Computed values

* C2 Sn2 Ta3 (R3̄m, No. 166): r²SCAN enthalpy of formation -0.34 eV per atom
* Au4 Bi6 C9 Zr12 (P3̄, No. 147): r²SCAN enthalpy of formation -0.70 eV per atom
* Zr2Pb2C (P-3m1): r²SCAN enthalpy of formation -0.50 eV per atom
* As2 B1 Ga1 (I4̄2d, No. 122): r²SCAN enthalpy of formation -0.17 eV per atom
* Cd11 H1 Li18 S39 Sb1 Sn9 (P1, No. 1): r²SCAN enthalpy of formation -0.95 eV per atom
* Pt3 Sb4 Zr3 (I4̄3d, No. 220): r²SCAN enthalpy of formation -0.91 eV per atom
* Al5Ti3O13 (P-1): BEEF-vdW enthalpy of formation -2.95 eV per atom
* AlSb (F-43m): r2SCAN+rVV10 enthalpy of formation -0.24 eV per atom [expt.: formation enthalpy = -50.2 kJ/mol]
* sodalite-type Ca₄Al₆O₁₃: r²SCAN enthalpy of formation -3.28 eV per atom
* Na1 Sb1 Sr2 Te1 (P4/nmm, No. 129): r2SCAN+rVV10 enthalpy of formation -1.40 eV per atom
* TaMo2O6 (P42nm): r2SCAN+U enthalpy of formation -2.48 eV per atom
* Co3 Ta1 (R3̄m, No. 166): r²SCAN enthalpy of formation -0.08 eV per atom
* ordered BeGe₀.₅Si₀.₅As₂ (P2₁, No. 4): r2SCAN+rVV10 enthalpy of formation -0.26 eV per atom
* Ba2TeSe (R-3m): r2SCAN+rVV10 enthalpy of formation -2.24 eV per atom
* S16 Sr1 Zn15 (P3m1, No. 156): r2SCANh enthalpy of formation -1.05 eV per atom
* Al13 As4 Li3 Mg13 S20 Se8 (P4̄2m, No. 111): r²SCAN enthalpy of formation -1.33 eV per atom
* Sb1 Ti6 Zn1 (Pm3̄, No. 200): r2SCAN+rVV10 enthalpy of formation -0.27 eV per atom
* Ge1 Nb1 Se1 (C2/m, No. 12): r2SCAN+rVV10 enthalpy of formation -0.57 eV per atom
* Al2 Ba1 Mg2 N4 (P4/m, No. 83): r²SCAN enthalpy of formation -1.21 eV per atom
* Bi1 O40 Rh1 Sn14 Ti4 (P1, No. 1): r2SCANh enthalpy of formation -2.04 eV per atom
* ScAlO₃ perovskite (Pnma, No. 62): r2SCAN0 enthalpy of formation -3.66 eV per atom
* Ge2 K1 P3 Si1 (Pmc2₁, No. 26): r²SCAN enthalpy of formation -0.32 eV per atom
* Au1 Ca7 O16 Sr8 (C2/m, No. 12): r2SCAN0 enthalpy of formation -2.81 eV per atom
* beta-Tl₂TeO₃: r²SCAN enthalpy of formation -0.99 eV per atom
* C1 Ca3 O5 (Cmcm, No. 63): r²SCAN enthalpy of formation -2.65 eV per atom
* Ge6 S7 Tl2 (Cm, No. 8): vdW-DF3-opt2 enthalpy of formation -0.31 eV per atom
* In1 S6 Sc8 Se6 (C2/m, No. 12): r²SCAN enthalpy of formation -1.91 eV per atom
* Ag2 Hg2 S2 Se2 Si1 Te1 (C2, No. 5): r²SCAN enthalpy of formation -0.31 eV per atom
* In2 N9 W6 (P6̄2m, No. 189): r²SCAN enthalpy of formation -0.39 eV per atom
* Mg2 O4 Sn1 (Pnma, No. 62): HSE enthalpy of formation -2.18 eV per atom
* Nb2 S1 (P4/nmm, No. 129): r²SCAN enthalpy of formation -0.77 eV per atom
* Ag1 B6 Bi1 Hf4 (P3m1, No. 156): GGA-PBEsol enthalpy of formation -0.79 eV per atom